DFT results

tetragonal Zr₂Y₂O₅Se₂ (I4/mmm)
functional: r²SCAN
mh* (ab plane): 0.48 m_0

monoclinic C₁₁H₁₇NO₅ (P2₁)
functional: r²SCAN+rVV10
hole effective mass along b: 11 m_0
effective mass of holes at 8° to the a-axis: 16 m_0

monoclinic DySbI₆ (C2)
functional: r²SCAN+rVV10
hole effective mass mh* at 7° from the (100) normal: 0.80 m_0
hole band mass in a direction inclined at 7° to [001]: 1.5 m_0
hole effective mass along b: 1.9 m_0

triclinic C₁₂H₃₄Cl₂N₄O₂P₂Pt (P1̄)
functional: r²SCAN+rVV10
effective mass of holes at 11° to the a-axis: 13 m_0
effective hole mass along a direction 15 degrees from the crystallographic b axis: 44 m_0